Computed values

(131) niobium digermanide surface (Cmcm); r²SCAN; surface formation energy: 0.66 J m⁻²
(103) YWC₂ surface (Pnma); r²SCAN; surface formation energy: 1.98 J m⁻²
Zn₄TeSe₃ (P4̄3m); ensemble Monte Carlo (on r2SCAN's valleys corrected by HSE06); average electron transit velocity for the first 50 nm traveled in a 100 kV/cm field: 3.21 10⁷ cm/s; electron drift velocity at 100 kV/cm: 0.88 10⁷ cm/s
(011̄2) TiNb₃Te₃I₅ surface (R3m); r2SCAN+rVV10; surface formation energy: 0.36 J m⁻²
chalcopyrite AgAlSe2 (I-42d); r2SCAN+rVV10 with the gap of HSE06, with independent particles; extinction coefficient k of the film at 193 nm: 1.55; real part of the film's complex refractive index at 193 nm: 2.40
KTlF₂ (P4/nmm); HSE (remark: or more); maximum effective mass of holes over all directions with the HSE06 hybrid functional: 50 m_e
K₂NaSbSeS₃ (Cmc2₁); DD-r2SCANH with spin-orbit coupling; computed VBM–CBM gap: 3.65 eV
oldhamite (calcium sulphide), temperature: 300; Boltzmann equation in r2SCAN; isotropic average of the lattice thermal conductivity tensor at 300 K (Boltzmann transport, r2SCAN meta-GGA): 27.10 W/(m·K); minimum over directions of the r2SCAN lattice thermal conductivity (LTC) at 300 K: 27.1 W/(m·K); ratio of maximum to minimum directional lattice thermal conductivity at 300 K from the Boltzmann transport equation with the r2SCAN functional: 1.00; mean phonon Γ/ω at 300 K (r2SCAN BTE): 0.60 %; fraction of the phonon thermal conductivity carried by interband tunneling at 300 K (r2SCAN BTE): 0.00 %
SiB2O5 (P212121); r²SCAN; IR intensity of the strongest mode: 1345 km/mol per formula unit; total integrated infrared absorption intensity per unit volume: 98.28 km/mol per Å³; strongest IR peak intensity normalized to the sum of all IR intensities: 18 %; ω_max(Γ) without LO-TO splitting: 1431 cm-1
RuRh₃Be₁₆Al₄ (P3m1); GGA-PBEsol; electrical resistivity at 300 K: 20.8 uOhm cm
Cs₃MgTiBr₉ (P6₃22); r²SCAN; heat of formation: -1.80 eV per atom
(213̄1) Tb₄Mn₃GeO₁₄ surface (R3̄m); r2SCAN+rVV10 (remark: may be polar); surface formation energy: 1.73 J m⁻²
LiNiBeSi (F4̄3m); r²SCAN; r2SCAN resistivity of a square wire of width 8 nm at 300 K: 16.6 uOhm cm
ScSe₂ (C2/m); r²SCAN; bulk elastic modulus: 68 GPa
AgPtRhO4 (Imma); HSE; computed minimum direct energy gap: 2.38 eV
Ta3Se2 (I4/mmm); GGA-PBEsol; modulus of rigidity (G): 40 GPa; Young's modulus E: 100 GPa